Crystal	Symmetry	System	Functional	Result	experimental value
InGaGeTe	Pmma, No. 51	-	r2SCAN+rVV10	density 5.42 g/cm³; energy above competing phases 72 meV/atom; cohesive energy 3.21 eV/atom; states at Fermi level 0.04 per eV per atom	-
3R-AgAlO₂	-	-	r2SCAN	density 6.29 g/cm³; energy above competing phases -59 meV/atom; cohesive energy 5.22 eV/atom	-
GaReI₆	P1̄, No. 2	-	r2SCAN+rVV10	density 5.49 g/cm³; energy above competing phases 118 meV/atom; cohesive energy 2.66 eV/atom	-
FeInHf2O6	P-1	-	r2SCAN+U	density 7.06 g/cm³; energy above competing phases 119 meV/atom	-
RuSiO₆	C2, No. 5	-	r2SCAN+rVV10	density 3.13 g/cm³; energy above competing phases 83 meV/atom; cohesive energy 5.12 eV/atom	-
LaGaTe₃	Cmcm, No. 63	-	r2SCAN+rVV10	density 5.88 g/cm³; energy above competing phases 135 meV/atom; cohesive energy 3.97 eV/atom	LaGaTe3 (hexagonal): density 6.41 g/cm³ (X-ray density)
CuC	P3̄m1, No. 164	-	r2SCAN+rVV10	density 7.39 g/cm³; energy above competing phases 70 meV/atom; cohesive energy 5.85 eV/atom; states at Fermi level 0.16 per eV per atom	CuC (face-centered tetragonal, CaC2-like): density 4.62 g/cm³ (pycnometry)
Rb₃IrO₄	I4/mmm, No. 139	-	r2SCAN	density 5.37 g/cm³; energy above competing phases -51 meV/atom; cohesive energy 3.95 eV/atom	-
TiSnWO₇	P2₁/c, No. 14	-	r2SCAN+rVV10	density 6.69 g/cm³; energy above competing phases 20 meV/atom; cohesive energy 6.19 eV/atom	-
MoSe	Pnma, No. 62	-	r2SCAN+rVV10	density 8.78 g/cm³; energy above competing phases 395 meV/atom; cohesive energy 4.52 eV/atom; states at Fermi level 0.68 per eV per atom	-
Ca3Co5AlSi6	Pmm2	-	r2SCAN	density 4.45 g/cm³; cohesive energy 4.58 eV/atom; states at Fermi level 0.449 per eV per atom	-
TaO	R3̄m, No. 166	-	r2SCAN	density 11.49 g/cm³; cohesive energy 7.47 eV/atom; states at Fermi level 0.22 per eV per atom	-
Ba2Sc2Te5	Cmc21	-	r2SCAN	density 5.12 g/cm³; energy above competing phases 68 meV/atom; cohesive energy 4.30 eV/atom	-
Pr2PtGeRu2O12	P312	-	r2SCAN+rVV10	density 6.70 g/cm³; energy above competing phases 12 meV/atom	-
KCuNiF₆	P4/nmm, No. 129	-	r2SCAN+U	density 3.90 g/cm³; energy above competing phases 19 meV/atom	-
Bi₂Te₃	R3̄m, No. 166	-	PBEsol	density 7.90 g/cm³; energy above competing phases -53 meV/atom	density 7.7 g/cm³ (tetradymite)
VCr3Ni3	Pm	no spin	r2SCAN	density 8.17 g/cm³; cohesive energy 4.09 eV/atom; states at Fermi level 0.853 per eV per atom	-
Sr₇Tc₈O₂₄	P4̄m2, No. 115	-	r2SCAN	density 6.08 g/cm³; energy above competing phases 16 meV/atom; cohesive energy 5.68 eV/atom; states at Fermi level 0.43 per eV per atom	-
Bi₂UO₆	P2₁/c, No. 14	-	r2SCAN	density 9.27 g/cm³; energy above competing phases -42 meV/atom; cohesive energy 5.24 eV/atom	-
CoNi₃Be₄	I4/mmm, No. 139	-	r2SCAN	density 6.55 g/cm³; energy above competing phases -3 meV/atom; cohesive energy 4.66 eV/atom; states at Fermi level 0.17 per eV per atom	-
ScPtGa	Pnma, No. 62	-	r2SCAN	density 9.93 g/cm³; energy above competing phases -67 meV/atom; cohesive energy 5.33 eV/atom; states at Fermi level 0.43 per eV per atom	-
TaO₂(NO₃)	P4̄2₁m, No. 113	-	r2SCAN+rVV10	density 4.60 g/cm³; energy above competing phases 26 meV/atom; cohesive energy 5.56 eV/atom	-
CsCoO2	C2/c	-	r2SCAN+U	density 4.87 g/cm³; energy above competing phases 53 meV/atom	-
AgInTe₂	P4̄m2, No. 115	-	r2SCAN	density 5.83 g/cm³; energy above competing phases 10 meV/atom; cohesive energy 2.82 eV/atom	AgInTe2 (I-42d): cohesive energy 2.68 eV per atom (mass spectrometry); AgInTe2 (chalcopyrite, I-42d): density 6.12 g/cm³ (X-ray)
Lu₂FeCoC₂	P4̄m2, No. 115	-	r2SCAN	density 9.31 g/cm³; energy above competing phases 61 meV/atom; cohesive energy 5.90 eV/atom; states at Fermi level 0.35 per eV per atom	-
Fe₃₂O₃₅	P1, No. 1	-	r2SCAN+U	density 5.55 g/cm³; energy above competing phases 47 meV/atom	-
Ba₂AlNbO₆	Fm3̄m, No. 225	-	r2SCAN	density 6.42 g/cm³; cohesive energy 6.34 eV/atom	-
FeIn4Si5	P3m1	-	r2SCAN	density 5.17 g/cm³; cohesive energy 3.79 eV/atom; states at Fermi level 0.23 per eV per atom	-
Mn₃Zn₂Ge₅	Amm2, No. 38	-	r2SCAN	density 6.29 g/cm³; energy above competing phases 49 meV/atom; cohesive energy 3.25 eV/atom; states at Fermi level 0.30 per eV per atom	-
MgB₄O₇	Pmn2₁, No. 31	-	r2SCAN+rVV10	density 3.06 g/cm³; energy above competing phases 113 meV/atom; cohesive energy 6.53 eV/atom	-
Ge₂N	I4̄, No. 82	-	r2SCAN	density 5.25 g/cm³; energy above competing phases 161 meV/atom; cohesive energy 4.12 eV/atom; states at Fermi level 0.00 per eV per atom	-
Sc₂TiO₅	Cmcm, No. 63	-	r2SCAN+U	density 3.61 g/cm³	-